Calculated properties

When rhombohedral strontium hexafluorosilicate (SrSiF6) in R-3 is calculated with r2SCAN, the bulk/shear modulus ratio is 1.21, the speed of sound (longitudinal) is 2.96 km/s, the sound velocity vT (shear mode) is 1.86 km/s, the Debye sound velocity vD is 2.04 km/s, the Debye temperature (ΘD) is 254 K and the amorphous limit of the lattice thermal conductivity is 0.65 W/(m·K). When Sc2PtCuGa4 in Amm2 is calculated with r2SCAN (remark: metallic, and in good metals electrons carry most of the heat), the bulk/shear modulus ratio is 1.79, the speed of sound (longitudinal) is 5.13 km/s, the sound velocity vT (shear mode) is 2.90 km/s, the Debye sound velocity vD is 3.23 km/s, the Debye temperature (ΘD) is 379 K and the amorphous limit of the lattice thermal conductivity is 0.95 W/(m·K). We ran r²SCAN+rVV10 on monoclinic Cu3Ga3Te4Se2 in C2 and found that its bulk/shear modulus ratio is 2.12, its speed of sound (longitudinal) is 4.13 km/s, its sound velocity vT (shear mode) is 2.22 km/s, its Debye sound velocity vD is 2.48 km/s, its Debye temperature (ΘD) is 252 K and its amorphous limit of the lattice thermal conductivity is 0.56 W/(m·K). We ran r2SCAN on tetragonal Ti3Nb2Rh2 in I4/mmm (remark: metallic, and in good metals electrons carry most of the heat) and found that its bulk/shear modulus ratio is 3.16, its speed of sound (longitudinal) is 5.64 km/s, its sound velocity vT (shear mode) is 2.66 km/s, its Debye sound velocity vD is 3.00 km/s, its Debye temperature (ΘD) is 355 K and its amorphous limit of the lattice thermal conductivity is 0.97 W/(m·K). When tetragonal HfZr2Pt in P4/mmm is calculated with r2SCAN (remark: metallic, and in good metals electrons carry most of the heat), the bulk/shear modulus ratio is 2.37, the speed of sound (longitudinal) is 4.25 km/s, the sound velocity vT (shear mode) is 2.21 km/s, the Debye sound velocity vD is 2.47 km/s, the Debye temperature (ΘD) is 269 K and the amorphous limit of the lattice thermal conductivity is 0.65 W/(m·K). When trigonal Ba2YSe3 in P-3m1 is calculated with r²SCAN+rVV10 (remark: metallic, and in good metals electrons carry most of the heat), the bulk/shear modulus ratio is 1.74, the speed of sound (longitudinal) is 4.19 km/s, the sound velocity vT (shear mode) is 2.39 km/s, the Debye sound velocity vD is 2.65 km/s, the Debye temperature (ΘD) is 252 K and the amorphous limit of the lattice thermal conductivity is 0.51 W/(m·K). When RuRh4 in I4/m is calculated with r2SCAN (remark: metallic, and in good metals electrons carry most of the heat), the bulk/shear modulus ratio is 1.66, the speed of sound (longitudinal) is 6.53 km/s, the sound velocity vT (shear mode) is 3.77 km/s, the Debye sound velocity vD is 4.19 km/s, the Debye temperature (ΘD) is 521 K and the amorphous limit of the lattice thermal conductivity is 1.4 W/(m·K). When Rh0.8Ru0.2 (alloy, Fm-3m) is measured, the Debye temperature is 454.7 K (calorimetric, from 1.4 to 4.2 K data, low-temperature specific heat). When orthorhombic La3Sb2Se in Immm is calculated with r²SCAN+rVV10 (remark: metallic, and in good metals electrons carry most of the heat), the bulk/shear modulus ratio is 1.76, the speed of sound (longitudinal) is 4.17 km/s, the sound velocity vT (shear mode) is 2.37 km/s, the Debye sound velocity vD is 2.64 km/s, the Debye temperature (ΘD) is 246 K and the amorphous limit of the lattice thermal conductivity is 0.49 W/(m·K). We ran r2SCAN on AgRuTeO6 in P-31c and found that its bulk/shear modulus ratio is 2.69, its speed of sound (longitudinal) is 4.55 km/s, its sound velocity vT (shear mode) is 2.27 km/s, its Debye sound velocity vD is 2.54 km/s, its Debye temperature (ΘD) is 322 K and its amorphous limit of the lattice thermal conductivity is 0.91 W/(m·K). When rhombohedral BaIrCuGa in R3m is calculated with r2SCAN (remark: metallic, and in good metals electrons carry most of the heat), the bulk/shear modulus ratio is 3.08, the speed of sound (longitudinal) is 3.51 km/s, the sound velocity vT (shear mode) is 1.67 km/s, the Debye sound velocity vD is 1.88 km/s, the Debye temperature (ΘD) is 197 K and the amorphous limit of the lattice thermal conductivity is 0.47 W/(m·K). We ran r2SCAN on hexagonal LaY2Cu6 in P6/mmm (remark: metallic, and in good metals electrons carry most of the heat) and found that its bulk/shear modulus ratio is 4.36, its speed of sound (longitudinal) is 3.93 km/s, its sound velocity vT (shear mode) is 1.65 km/s, its Debye sound velocity vD is 1.86 km/s, its Debye temperature (ΘD) is 208 K and its amorphous limit of the lattice thermal conductivity is 0.57 W/(m·K). When orthorhombic RhPt3Zn in Cmcm is calculated with r2SCAN (remark: metallic, and in good metals electrons carry most of the heat), the bulk/shear modulus ratio is 2.94, the speed of sound (longitudinal) is 4.52 km/s, the sound velocity vT (shear mode) is 2.18 km/s, the Debye sound velocity vD is 2.45 km/s, the Debye temperature (ΘD) is 299 K and the amorphous limit of the lattice thermal conductivity is 0.83 W/(m·K). We ran r2SCAN on trigonal CrMnAlC in P-3m1 (remark: metallic, and in good metals electrons carry most of the heat) and found that its bulk/shear modulus ratio is 1.33, its speed of sound (longitudinal) is 7.82 km/s, its sound velocity vT (shear mode) is 4.79 km/s, its Debye sound velocity vD is 5.29 km/s, its Debye temperature (ΘD) is 707 K and its amorphous limit of the lattice thermal conductivity is 2.0 W/(m·K). We ran r2SCAN on FeCo4Ga3 in R-3m (remark: metallic, and in good metals electrons carry most of the heat) and found that its bulk/shear modulus ratio is 2.32, its speed of sound (longitudinal) is 5.58 km/s, its sound velocity vT (shear mode) is 2.92 km/s, its Debye sound velocity vD is 3.27 km/s, its Debye temperature (ΘD) is 429 K and its amorphous limit of the lattice thermal conductivity is 1.2 W/(m·K). We ran r2SCAN on monoclinic Sc2Hf2N3 in C2/m (remark: metallic, and in good metals electrons carry most of the heat) and found that its bulk/shear modulus ratio is 1.55, its speed of sound (longitudinal) is 6.29 km/s, its sound velocity vT (shear mode) is 3.71 km/s, its Debye sound velocity vD is 4.11 km/s, its Debye temperature (ΘD) is 518 K and its amorphous limit of the lattice thermal conductivity is 1.4 W/(m·K). When tetragonal TaAgAl2 in P4/mmm is calculated with r2SCAN (remark: metallic, and in good metals electrons carry most of the heat), the bulk/shear modulus ratio is 1.86, the speed of sound (longitudinal) is 5.33 km/s, the sound velocity vT (shear mode) is 2.98 km/s, the Debye sound velocity vD is 3.32 km/s, the Debye temperature (ΘD) is 392 K and the amorphous limit of the lattice thermal conductivity is 0.99 W/(m·K).